Simulation summary

According to HSE06-D3//r2SCAN+rVV10, O₂ on rutile GeO₂(110) with a fluorinated surface of 5.6 terminal and 5.6 bridging F per nm² (non-dissociative adsorption, θ = 0.93 nm⁻²) (remark: not checked against measurements; depends on the slab's thickness) has a ΔE_ads (negative means binding) of -0.10 eV.
At the r2SCAN+rVV10//rev-vdW-DF2 level, Al(C2H5)2(hfac) adsorbed on Al/Cu-terminated θ-CuAl2(101) (hfac: hexafluoroacetylacetonate) (remark: the same calculation in rev-vdW-DF2 missed its lab check) shows a binding energy to the surface (negative if bound) of -2.09 eV and a formation energy with Al(s), CH₄(g), H₂O(g), HF(g) and H₂(g) as reference species of 9.63 eV.
According to ωB97M-V//r2SCAN+rVV10, CHF₃ on clean hexagonal La₂O₃(0001) (non-dissociative adsorption, θ = 0.83 nm⁻²) (remark: not checked against measurements) has a ΔE_ads (negative means binding) of -0.38 eV.
According to HSE06-D3//r2SCAN+rVV10, atomic Br adsorbed on bare monoclinic ZrO₂(-111) (surface concentration 0.75E14 cm-2) (remark: not checked against measurements) has a ΔE_ads (negative means binding) of -1.25 eV and an E_ads (vs. ½ Br₂) of -0.10 eV.
At the r2SCAN+rVV10 level, N₂O adsorbed on the bare (111) facet of Al (non-dissociative adsorption, θ = 0.91 nm⁻²) (remark: this method missed its lab check; at best metastable, as a reacted form is lower in r2SCAN+rVV10) shows a ΔE_ads (negative means binding) of -1.40 eV.
According to optB88-vdW//rev-vdW-DF2, CoCl₂ on N(CH₃)₂-covered, Si-terminated CoSi₂(111) (N(CH₃)₂ coverage 3.6 nm⁻²) (1.12 nm² of surface per periodic cell) (remark: the same calculation in rev-vdW-DF2 missed its lab check on clean surfaces) has a binding energy to the surface (negative if bound) of -3.31 eV and a coverage-induced change in adsorption energy from the clean surface (positive if weaker) of 0.06 eV.
According to ωB97M-V//r2SCAN+rVV10, ZnEt2 adsorbed on fluorinated MgO(111), with 13.1 bridging F per nm² (non-dissociative adsorption, θ = 1.09 nm⁻²) (remark: not checked against measurements) has a ΔE_ads (negative means binding) of -0.43 eV.
At the rev-vdW-DF2 level, RhCl(CO)2 adsorbed on Rh(211) precovered with 7.5 CH3 per nm² (1.07 nm² cell) (remark: this method missed its lab check on clean surfaces; the layer rearranges into a higher form than its reference, and a lower one may exist) shows a binding energy to the surface (negative if bound) of -1.98 eV.
At the optB88-vdW//rev-vdW-DF2 level, CH₃NC(CH₃)NCH₂ on Si/Ru(10-15) at an Si precoverage of 17.7 atoms/nm² (1.35 nm² of surface per periodic cell) (remark: the same calculation in rev-vdW-DF2 missed its lab check on clean surfaces; an adsorbed state may be short-lived; the layer is metastable) shows a binding energy to the surface (negative if bound) of -3.51 eV and a coverage-induced change in adsorption energy from the clean surface (positive if weaker) of 0.19 eV.
According to RPBE-D3//r2SCAN+rVV10, trisilylamine adsorbed on Si(110), with one H on each top Si atom (non-dissociative adsorption, θ = 0.80 nm⁻²) (remark: not checked against measurements) has a ΔE_ads (negative means binding) of -0.38 eV.
At the rev-vdW-DF2 level, MoF₅ on Si-terminated tetragonal MoSi₂(112) with 5.6 preadsorbed I atoms per nm² (1.24 nm² of surface per periodic cell) (remark: this method missed its lab check on clean surfaces; the surface itself rearranges; the layer rearranges into a higher form than its reference, and a lower one may exist; the search may have missed a lower arrangement of the layer) shows a binding energy to the surface (negative if bound) of -0.98 eV.
According to optB88-vdW//rev-vdW-DF2, H₂O adsorbed on Mo(321) already carrying 1.2 C₆H₆ adsorbates per square nanometre (1.67 nm² of surface per periodic cell) (remark: the same calculation in rev-vdW-DF2 missed its lab check on clean surfaces) has a binding energy to the surface (negative if bound) of -0.93 eV.
At the ωB97M-V//r2SCAN+rVV10 level, GaMe3 adsorbed on Ge(111), with one H on each top Ge atom (non-dissociative adsorption, θ = 0.80 nm⁻²) (remark: not checked against measurements) shows a ΔE_ads (negative means binding) of -0.41 eV.
At the r2SCAN+rVV10//rev-vdW-DF2 level, extra Cl atom on CoAl(110) (Al/Co termination) at a pre-existing Cl coverage of 6.6 nm⁻² (0.91 nm² of surface per periodic cell) (remark: the same calculation in rev-vdW-DF2 missed its lab check on clean surfaces; the slab's lower magnetic state isn't used) shows a binding energy to the surface (negative if bound) of -2.90 eV and a coverage-induced change in adsorption energy from the clean surface (positive if weaker) of 1.09 eV.
At the rev-vdW-DF2 level, MoOCl₄ on Si-terminated Mo₃Si(110) with 5.2 I atoms per nm² preadsorbed (1.35 nm² of surface per periodic cell) (remark: this method missed its lab check on clean surfaces) shows a binding energy to the surface (negative if bound) of -2.27 eV.
According to HSE06-D3//r2SCAN+rVV10, aniline adsorbed on bare tetragonal SrTiO3(001), TiO2-ended (coverage 0.83 per nm², intact) (remark: the real surface's reconstruction is left out) has a ΔE_ads (negative means binding) of -1.71 eV.
At the optB88-vdW//rev-vdW-DF2 level, SiH₂Cl₂ adsorbate on the Si-terminated (011) surface of IrSi (axis setting b < a < c) precovered with 19.1 Ir atoms per nm² (1.57 nm² of surface per periodic cell) (remark: the same calculation in rev-vdW-DF2 missed its lab check on clean surfaces; the surface itself rearranges; it may split as it lands) shows a binding energy to the surface (negative if bound) of -0.76 eV.
According to optB88-vdW//rev-vdW-DF2, SiH₂I₂* on Ni–Si-terminated NiSi(111) with 1.9 preadsorbed Cp groups per nm² (1.54 nm² of surface per periodic cell) (remark: the same calculation in rev-vdW-DF2 missed its lab check on clean surfaces; an adsorbed state may be short-lived) has a binding energy to the surface (negative if bound) of -0.79 eV.
According to ωB97M-V//r2SCAN+rVV10, WF6 adsorbed on GaN(10-10), with one F on each top Ga and one H on each top N (coverage 1.01 per nm², intact) (remark: not checked against measurements) has a ΔE_ads (negative means binding) of -0.47 eV.
At the rev-vdW-DF2//r2SCAN+rVV10 level, SiMe2(NMe2)2 adsorbed on bare GaAs(110) (non-dissociative adsorption, θ = 0.74 nm⁻²) (remark: the same calculation in r2SCAN+rVV10 missed its lab check) shows a ΔE_ads (negative means binding) of -0.86 eV.
According to rev-vdW-DF2//r2SCAN+rVV10, InMe3 adsorbed on AlN(10-10), with one F on each top Al and one H on each top N (coverage 1.08 per nm², intact) (remark: not checked against measurements) has a ΔE_ads (negative means binding) of -0.60 eV.
At the rev-vdW-DF2 level, AlCl₂I/NiAl(100) (Al-terminated) (remark: this method missed its lab check; some starts fell apart, so it may be short-lived) shows a binding energy to the surface (negative if bound) of -2.90 eV and a formation energy taking Al(s), HCl(g), HI(g) and H₂(g) as the reference states of -5.80 eV.
At the HSE06-D3//r2SCAN+rVV10 level, freestanding monolayer h-BN with adsorbed Si₂H₆ (non-dissociative adsorption, θ = 0.74 nm⁻²) (remark: not checked against measurements) shows a ΔE_ads (negative means binding) of -0.35 eV.
At the rev-vdW-DF2//r2SCAN+rVV10 level, adsorption structure of WCl₆ on bare, non-hydroxylated m-HfO₂(-111) (non-dissociative adsorption, θ = 0.76 nm⁻²) (remark: not checked against measurements; at best metastable, as a reacted form is lower in r2SCAN+rVV10; a bond of the surface opens) shows a ΔE_ads (negative means binding) of -1.24 eV.